Simulation summary

Task: estimate the r2SCAN+U result for Mg6Ni5O12 (P31, No. 144).
Answer: largest atom-resolved magnetic moment 1.66 Bohr magnetons, magnetisation μ0M 0.00 T and energy of the lowest non-ferromagnetic order relative to the ferromagnetic state -73 meV per magnetic atom

Task: estimate the r2SCAN+U result for MgVO2 (P4mm, No. 99).
Answer: cell volume per atom 9.8 Å³ per atom

Task: estimate the r2SCAN+rVV10 result for a (100)-oriented surface of SiTeS (I212121, No. 24).
Answer: surface energy per unit area 0.61 J/m^2

Task: estimate the Boltzmann equation in PET-MAD, on a structure that the potential relaxed and DFT didn't result for LiIn4P3TeS (R3m) (temperature: 300).
Answer: average lattice thermal conductivity at 300 K from the Boltzmann transport equation with a machine-learned potential 13.66 W/(m·K), κL along the highest-κL direction (BTE, MLIP, 300 K) 19.65 W/(m·K), smallest principal value of the MLIP-based BTE lattice thermal conductivity tensor at 300 K 1.68 W/(m·K), ratio of maximum to minimum directional lattice thermal conductivity at 300 K from the Boltzmann transport equation with a machine learning interatomic potential 11.69, κL,avg (300 K, isotopically pure, BTE, MLIP) 13.90 W/(m·K) and mode-averaged relative phonon linewidth ⟨Γ/ω⟩ (MLFF + BTE, 300 K) 0.98 %

Q: What does DFT-r2SCAN give for Zn3P2 (I-42d, No. 122)?
A: The computed band gap Eg is 0.06 eV.
In experiments on Zn3P2 (tetragonal, P42/nmc), the band gap is 1.5 eV (direct).

Task: estimate the DFT-r2SCAN result for Fr4SeCl2 (Cmmm).
Answer: magnetization M 0.00 Bohr magnetons per atom

Q: What does DFT-r2SCAN give for K2LaMoO5 (Pnma)?
A: The largest atom-resolved magnetic moment is 0.40 Bohr magnetons, the magnetisation μ0M is 0.00 T and the energy of the lowest non-ferromagnetic order relative to the ferromagnetic state is -14 meV per magnetic atom.

Q: What does phonons alone in r2SCAN, at 300 K give for SrCo2Al9 (P6/mmm, No. 191) (spin-orbit: if heavy)?
A: The phonon-limited electrical resistivity at 300 K (r2SCAN, including any spin-orbit correction) is 12.15 μΩ cm and the conduction-electron mean free path at 300 K calculated with r2SCAN plus any correction for spin-orbit interaction is 28.0 nm.

Q: What does DFT-r2SCAN give for CaSc3O5 (Cmcm, No. 63)?
A: The lowest of the three principal plasma energies is 0.99 eV, the ωp,mid/ωp,max (principal values) is 0.38, the solar absorptivity of a planar surface is 66 %, the T_vis (daylight, 10 nm thick film) is 96 %, the plasmonic figure of merit −ε′/ε″ at 633 nm is 0.00 and the reflectance at 633 nm is 28 %.

Q: What does an independent-particle absorption spectrum (r2SCAN, shifted to HSE06's gap) give for Y2Zr3N6 (C2/m)?
A: The computed optical absorption edge minus bandgap is 0.62 eV, the birefringence at a wavelength of 589 nm is 0.313 and the refractive index at 589 nm is 3.39.

Task: estimate the DFT-r2SCAN result for NaY2S3 (P63/mmc).
Answer: largest atom-resolved magnetic moment 0.08 Bohr magnetons, magnetisation μ0M 0.04 T and abs((N_↑ − N_↓)/(N_↑ + N_↓)) at EF 29 %

Task: estimate the DFT-r2SCAN result for LuRuB2 (Pnma, No. 62).
Answer: D_calc 10.38 g/cm³, E_coh 6.43 eV atom⁻¹ and DOS at the Fermi level 0.575 per eV per atom

Task: estimate the DFT-r2SCAN result for Fe2RuBe2Si3 (P4/mmm, No. 123).
Answer: magnetization M 0.00 Bohr magnetons per atom

Q: What does r2SCAN+rVV10 give for Ca2CdSb2 (Pm, No. 6)?
A: The D_calc is 4.96 g/cm³, the formation energy with respect to competing phases is 16 meV atom⁻¹ and the E_coh is 3.21 eV atom⁻¹.

Task: estimate the HSE06 with spin-orbit coupling where it matters, at 300 K result for LiSi2C2 (R-3m, No. 166).
Answer: hole density-of-states effective mass (HSE06) 1.58 m₀

Q: What does r2SCAN+D4 give for Th2Te5 (C2/m, No. 12)?
A: The formation enthalpy is -1.28 eV atom⁻¹.